Simulation summary

Calculations on a Ca-for-Y substitution (CaY) in Y₂Pt₂O₇ (space group Fd3̄m) with r²SCAN+rVV10, against HSE06's band edges yield a dopant acceptor level above the valence-band top of 0.47 eV and a defect's deepest level, from the nearer band edge of 0.47 eV. Calculations on a K-for-Ba substitution (KBa) in ordered Ba₁.₅Sr₀.₅GaSbO₆ (space group Pn3̄m) with r²SCAN, against HSE06's band edges yield a dopant acceptor level above the valence-band top of 0.50 eV and a defect's deepest level, from the nearer band edge of 0.50 eV. With r²SCAN+rVV10, against HSE06's band edges, we obtain for an As-for-Se substitution (AsSe) in Mg₁₈GeSe₁₃S₆ (space group R3̄) a dopant acceptor level above the valence-band top of 0.86 eV. With r²SCAN, against HSE06's band edges, we obtain for an As-for-Se substitution (AsSe) in NaDyMgSe₃ (space group P2₁/c) (remark: 4f levels left out) a dopant acceptor level above the valence-band top of 0.77 eV and a defect's deepest level, from the nearer band edge of 0.77 eV. Calculations on a Na-for-Sr substitution (NaSr) in Sr₂IrTaO₆ (space group P2₁/c) with r²SCAN, against HSE06's band edges yield a dopant acceptor level above the valence-band top of 0.39 eV and a defect's deepest level, from the nearer band edge of 0.39 eV. With r²SCAN, against HSE06's band edges, we obtain for Si on P's site in InAl3P4 (space group Pmn21) a dopant acceptor level above the valence-band top of 0.58 eV and a defect's deepest level, from the nearer band edge of 0.58 eV. With r²SCAN, against HSE06's band edges, we obtain for Ga on Sn's site in Lu2Sn2O7 (space group Fd-3m) a dopant acceptor level above the valence-band top of 0.84 eV and a defect's deepest level, from the nearer band edge of 0.84 eV. With r²SCAN+rVV10, against HSE06's band edges, we obtain for a Ge-for-As substitution (GeAs) in irarsite (IrAsS) (space group P2₁3) a dopant acceptor level above the valence-band top of 0.21 eV and a defect's deepest level, from the nearer band edge of 0.21 eV.